Computed values

Formula; Space group; System; Method; Remark; Result
VHfO4; Pca2_1; temperature: 300; r²SCAN+U; without scattering by spins; "lattice thermal conductivity in its best direction at 300 K by the Boltzmann equation in r2SCAN+U 3.33 W/(m K); mean lattice thermal conductivity with one isotope of each element at 300 K by the Boltzmann equation in r2SCAN+U 2.92 W/(m K); lattice thermal conductivity along a at 300 K by the Boltzmann equation in r2SCAN+U 2.50 W/(m K); lattice thermal conductivity along b at 300 K by the Boltzmann equation in r2SCAN+U 3.33 W/(m K); lattice thermal conductivity along c at 300 K by the Boltzmann equation in r2SCAN+U 2.89 W/(m K)"
Al3AuPt2Ti3Li2; Imm2; -; DFT-HSE06; -; energy of formation -0.83 eV per atom